DFT results

alpha-quartz SiO2, carbon atom occupying a silicon lattice site, charge +1, C1 symmetry, local vibrational mode: the highest of 2 | r²SCAN (remark: its lab check passed, but had no case like this) | ω_harm: 1531 cm-1 | ω_harm (¹²C → ¹³C at the defect's C): 1491 cm-1 | harmonic wavenumber after ¹⁶O → ¹⁸O isotopic substitution of one oxygen atom 1.27 Å from the defect's carbon: 1518 cm-1
the aqueous oxidation of the Si-H bond of Si(GeH3)(SiH3)2-H (a cluster model of SiGe) by peracetic acid, 3 further explicit waters, etchant at 1 mol/L, one-step oxidation | ωB97M-V/C-PCM//B3LYP-D4 (remark: this method missed its lab check) | G_rel of the reactant complex (RC) at 25 °C, with the infinitely separated reactants set to zero: 38.2 kJ mol⁻¹ | product-complex free energy at 25 °C, referenced to the free reactants: -375.2 kJ mol⁻¹
H/Si(001)-(2×1), H-covered everywhere but the reaction site, reaction SiH2CH3* + H* → SiH2* + CH4(g) (elimination from an adsorbed fragment; the group's CH3 leaves with the other site's H) at neighbouring atoms of two dimers in one row (Si-SiH2CH3 and Si-H), periodic surface cell, 2.36 nm² | r2SCAN+rVV10 | d(C–H) at the TS (bond formed): 1.19 Å | d(Si–C) at the TS (bond cleaved): 2.16 Å | d(Si–H) at the TS (bond cleaved): 2.30 Å | minimum possible magnitude of the imaginary frequency at the saddle point: 194 cm-1
BH3(ads) → BH2(ads) + H(ads) on Mo(110) at a Cl precoverage of 5.3 nm⁻², cell cross-section 1.12 nm^2 | rev-vdW-DF2 (remark: not checked against measurements; the layer rearranges into a higher form than its reference, and a lower one may exist) | ΔE of reaction with adsorbates at infinite separation: -0.30 eV
the first transition state in the aqueous cleavage of the Si-Si bond of SiH2-SiH2 in the ring SiH2(SiH2)4 (a cluster model of amorphous silicon) by F⁻, 3 further explicit waters, etchant at 1 mol/L, associative path; at this point: Si-F forms | ωB97M-V/SMD//B3LYP-D4 | Wiberg bond index of the Si–Si bond to the leaving group: 0.98 | IAO-derived charge of the silicon center: 0.40 e | IAO atomic charge on the departing Si atom: 0.19 e | Si-F WBO (bond being formed): 0.17
dissociative ionization of gaseous CHF3 into CHF2 + F⁺ + 2 e⁻ by electron impact | CCSD(T)//ωB97X-D3(BJ) | thermodynamic energy threshold E_thr at 0 K: 22.75 eV
gas-phase dissociative ionization e⁻ + Ir(allyl)(CO) → Ir(CO) + allyl⁺ + 2 e⁻ | B2GP-PLYP-D3(BJ)//ωB97X-D3(BJ) (remark: not checked against measurements) | thermodynamic energy threshold E_thr at 0 K: 11.11 eV
a-InGaZnO4 surface, OH coverage 6.9 nm⁻², reaction O-H* + Ti(NMe2)4 → O-Ti(NMe2)3* + HNMe2 (first ligand exchange), periodic surface cell, 1.16 nm² | r2SCAN+rVV10 (remark: not checked against measurements; one patch of a glass that a learned potential made; other bonds change too) | net reaction energy including product desorption, from separated reactants to separated products: -2.29 eV | energy of the adsorbed products relative to the separated reactants, before desorption: -2.90 eV | desorption energy of the gaseous product: 0.61 eV
free pair of neutral arsenic and tungsten atoms, lowest state found, referenced to the free atoms | scalar-relativistic r2SCAN (remark: not checked against measurements; lacks spin-orbit coupling, which matters here) | interatomic potential energy U(r) at r = 1 Å: 186.5 eV | interatomic potential energy U(r) at r = 1.1 Å: 118.5 eV | interatomic potential energy U(r) at r = 1.2 Å: 75.91 eV | interatomic potential energy U(r) at r = 1.3 Å: 48.60 eV | interatomic potential energy U(r) at r = 1.4 Å: 30.35 eV | interatomic potential energy U(r) at r = 1.5 Å: 17.88 eV
hydrolytic Si–C scission aided by NH3(aq) in the SiF3-CH3 cluster representing a low-k SiCOH dielectric, 3 extra explicit H2O, [etchant] = 1 M, associative pathway | DLPNO-CCSD(T)/CBS//B3LYP-D4 plus ωB97M-V/SMD solvation (remark: this method missed its lab check) | G_rel of the reactant complex (RC) at 25 °C, with the infinitely separated reactants set to zero: 32.9 kJ mol⁻¹ | first transition-state free energy with respect to infinitely separated reactants (silicon–oxygen bond formation and hydrogen transfer, 25 °C): 39.7 kJ mol⁻¹ | Gibbs free energy of the intermediate (adduct) relative to the separated reactants at 25 °C: -3.3 kJ mol⁻¹ | Gibbs energy of the second transition state relative to the separated reactants (Si-O forms, Si-C breaks and H transfer, 25 °C): 147.3 kJ/mol | product-complex free energy at 25 °C, referenced to the free reactants: -109.5 kJ mol⁻¹
monoclinic HfO2, titanium atom occupying a hafnium lattice site, net magnetization 0 μB (q = 0), 1 μB (q = -1) | HISS (remark: such barriers missed their lab check, and real ones can be far lower) | ΔEb for electron capture, q = 0 (classical, from potential energy curves along the configuration coordinate): 0.49 eV | Marcus barrier for conduction-band electron capture by the 0 charge state: 0.52 eV
H3SiO4⁻ binding to [Y(H2O)8]³⁺ in water (giving [Y(H3SiO4)(H2O)7]²⁺ + H2O), ligand, in any protonation state: silicate | ωB97M-V/C-PCM//B3LYP-D4 with no outer waters (remark: the same calculation in ωB97M-V/SMD missed its lab check) | log K for binding at 25 °C: 21.9
the gas-phase dissociation Mn(MeCp)(CO)2 → Mn(MeCp)(CO) + CO | B2GP-PLYP-D3(BJ)//ωB97X-D3(BJ) (remark: not checked against measurements; a ground state's spin is unsure; spin-contaminated) | bond dissociation energy D_0: 1.74 eV
gas-phase reaction [ZnCl(SH)]2 → 2 ZnCl(SH) | a collision-limit estimate on CCSD(T)//PBE0-D3(BJ) (remark: not checked against measurements) | log10 of the upper limit to the high-pressure-limit rate constant (s⁻¹) at 200 °C: 7.6 | log10 of the upper limit to the high-pressure-limit rate constant (s⁻¹) at 300 °C: 9.5 | log10 of the upper limit to the high-pressure-limit rate constant (s⁻¹) at 400 °C: 10.8
I⁻ formation from gaseous SnH3I by electron-induced ion-pair dissociation, leaving SnH3⁺ | CCSD(T)//ωB97X-D3(BJ) (remark: not checked against measurements) | thermodynamic energy threshold E_thr at 0 K: 7.40 eV
gas-phase dissociative ionization e⁻ + Nb(NtBu)Cl → NbCl⁺ + NtBu + 2 e⁻ | r2SCAN-D4//ωB97X-D3(BJ) (remark: not checked against measurements) | thermodynamic energy threshold E_thr at 0 K: 12.60 eV
CH3C(C)CCH3* on Ru(0001) | rev-vdW-DF2 | net QTAIM charge on the adsorbate: -0.73 e | adsorption-induced work function shift Δφ for a surface area of 1.02 nm² per adsorbate: -0.78 eV | highest adsorbate normal-mode frequency (harmonic approximation): 3027 cm-1
bare C54-TiSi2(001), Cl atom (bonded to Ti of the surface) of reacted ClF3 (split into Cl (on Ti) and 3 × F (on Ti)), coverage 0.64 per nm² | r2SCAN ΔSCF on r2SCAN+rVV10 geometries (remark: its lab check passed, but had no case like this; the thin slab distorts; the surface is metastable, as it has a lower form; other products may be lower) | Cl 2p3/2 BE (vs. EF, one-point calibration to experiment): 197.97 eV
one K interstitial in porous carbon-doped oxide (SiCOH) with a methyl-to-Si ratio of 2/3, net charge 0, mean of per-cell minimum-energy sites | PBEsol on r2SCAN geometries (remark: not checked against measurements; the glass is a bond-switching model; charge or spin leaves the guest in some cells) | dissolution energy relative to bulk K: 0.50 eV | formation energy with μ_K set to the energy of an isolated K atom: -0.43 eV
bond scission of adsorbed CH2C(O)CHNCH2O that gives CH2NCHC(CH2)O* and O* on copper (111) | RPBE//rev-vdW-DF2 (remark: not checked against measurements) | ΔE of reaction with adsorbates at infinite separation: 0.92 eV
3C-SiC (space group F-43m, no. 216), interstitial palladium atom, ground-state configuration along the migration path | HSE (remark: a rival form or path lies close; not checked against measurements) | defect relaxation volume for q = 0: 17.4 Å³
the reaction cyclo[C(CHCH3)CHCHCHCH]* → cyclo[C(CHCH2)CHCHCHCH]* + H* on Ir(111) | optB88-vdW//rev-vdW-DF2 (remark: the same calculation in rev-vdW-DF2 missed its lab check) | reaction barrier measured from the adsorbed reactant: 0.81 eV | transition-state energy relative to the gas-phase reactant: -2.68 eV
gas-phase reaction MoCl3(OiPr)2 → MoCl3(OiPr) + OiPr | a collision-limit estimate on PBE0-D3(BJ) (remark: not checked against measurements) | log10 of the upper limit to the high-pressure-limit rate constant (s⁻¹) at 200 °C: -7.7 | log10 of the upper limit to the high-pressure-limit rate constant (s⁻¹) at 300 °C: -2.8 | log10 of the upper limit to the high-pressure-limit rate constant (s⁻¹) at 400 °C: 0.6
gaseous PCl3, name: phosphorus trichloride | ωB97M-V//ωB97X-D3(BJ) | energy of the relaxed cation relative to the cation at the neutral geometry: -0.65 eV